formula, space group, system, theory, remark, work function [eV]
BaCuGa2(001), Cmcm, 7.1-Å-thick slab, PBEsol, -, 3.4
Mn3N, -, "(11-20) slab, roughly 8 Å in thickness, outermost Mn sites occupied by Ni", PBEsol, doubtful, 4.9
MgCo2B2(100), I4/mmm, 3.4-Å-thick slab, SCAN+rVV10, -, 4.2
Ti4AuZn, P4/mmm, "(110) surface, 4.2 Å film", r²SCAN, -, 4.1
MgLaZnIn2(100), I-4m2, 6.7-Å-thick slab, PBEsol, -, 3.7
NaNiO2, Pmmn, "(010) surface, 11.3 Å film", optB88-vdW, -, 4.0
Ca2MgIn6, -, "(10-10) film, about 11 Å thick (on the ordered crystal's own axes), with Al for the outermost In", optB88-vdW, -, 3.5
Zr2TiSi2, P4/mbm, "(100) surface, 13.6 Å film", LDA, -, 3.7
LaPd5Ag2, I4/mmm, "(100) surface, 6.2 Å film", HSE06, doubtful, 3.9
SrAuIn(100), Pnma, 15.3-Å-thick slab, TASK, -, 3.4
YSc2Al, P4mm, "(110) surface, 9.4 Å film", HSEsol, -, 3.1
NiSn3(0001), P6_3/m, 7.9-Å-thick slab, LDA, -, 4.3
Au5Ag2(001), C2/c, 14.9-Å-thick slab, PBEsol, -, 4.8
Au6CuIn2(001), P4_2/mnm, 8.0-Å-thick slab, PBEsol, -, 4.7
Ag2CuAl2(0001), R-3m, 10.7-Å-thick slab, r²SCAN, doubtful, 4.6
NiPtBi2(10-10), P-3m1, 11.1-Å-thick slab, HSE06, -, 4.2
Zr4CuSe4S4(001), F-43m, 10.4-Å-thick slab, r²SCAN, -, 4.6
Pt2AgZn2(101), P4/mbm, 10.5-Å-thick slab, PBEsol, -, 4.6
KIrF6(11-20), R-3m, 3.8-Å-thick slab, LDA, -, 6.8
Ga2TeS, -, "Zn replacing Ga (next to 1 Ga, 1 S and 2 Te) in a sheet, substituted fraction x = 1/16", LDA, doubtful, 5.4
SrCa2Ga2, P4/mbm, "(100) surface, 12.3 Å film", v2-sregTM, -, 2.6
Sr2CaAg6, -, "(10-10) slab, ~7 Å thick ({11-20} of the parent hexagonal lattice)", r²SCAN, "doubtful: the k-mesh, or the interpolation on it, may be too coarse", 3.4
SrPdAuSi2, I-4m2, "(100) surface, 6.5 Å film", HISS, -, 3.9
SnSeTe, Pnma, "(110) surface, 7.8 Å film", HSE06, -, 4.9
RhAl6Ge2, P-62m, "(10-10) surface, 11.6 Å film", r2SCAN+SOC, -, 3.8
Mg2PdSn2, I41/amd, "(001) surface, 19.6 Å film", r²SCAN, -, 4.0
Fe6Co, -, "(11-20) slab, approximately 10 Å thick, {321} in cubic notation", r²SCAN, -, 4.2
Y5RhPd4(110), P4/mmm, 9.8-Å-thick slab, HSE06, -, 3.2
Pu2Pt, Pnma, "(001) surface, 18.4 Å film", PBEsol, -, 3.1
Hf4FeGa(110), P4/mcc, 9.0-Å-thick slab, PBEsol, -, 3.3
BaPdIn, C2/m, "(001) surface, 11.4 Å film", HISS, -, 2.2
VRh3Ga2(110), P4/mmm, 8.0-Å-thick slab, PBEsol, -, 4.8